formula  symmetry  case  theory  surface energy σ [J m-2]
NbAs  I41md  (100) surface, 8.6 Å film  DFT (PBEsol)  2.6